Computed values

Compound & Symmetry & Theory & Magnetic moment [μB/atom] \\
\hline
monoclinic GaPON2 & Cm & r2SCAN & 0.00 \\
Sr2CuO2Cl & R-3m & HSE06+D3 & 0.00 \\